{"formula": "B2PAs", "sg": "Cm", "case": "neutral vacant arsenic site, biaxially strained by +1.2% in the (10-10) plane ({211} in cubic notation), cell of 36 atoms", "xc": "DFT-PBEsol", "mean outward shift of the defect site's first shell of neighbours [Å]": 0.085, "largest shift of a host atom [Å]": 0.194}
{"formula": "K5H4F", "sg": "Immm", "case": "(100) face, 7.8 Å thick film", "xc": "DFT-PBEsol", "computed band gap [eV]": 2.61}